Crystal, Symmetry, Case, Functional, Result, lab value
wurtzite ZnSe, P63mc, "(10-10) surface, 3.4 Å film", PBE+D3(BJ), surface energy γ 0.52 J m⁻², "ZnSe (F-43m): surface energy = 0.6 J/m² ((110) face, fracture energy, fracture experiments)"
Y2AlGaO6, R3, -, r²SCAN, volume per atom 10.6 A^3/atom, -